Simulation summary

At the GGA-PBEsol level, S diffusion along the Σ17 (410)[001] symmetric tilt grain boundary in fcc Cu (remark: the same calculation in r2SCAN missed its lab check) shows an E(substitutional S) − E(most stable S state there) of 0.00 eV, an energy of the S_Cu–v_Cu pair above the most favourable S configuration there of 0.08 eV and a S interstitial(cy) energy relative to the S ground-state configuration there of 0.18 eV.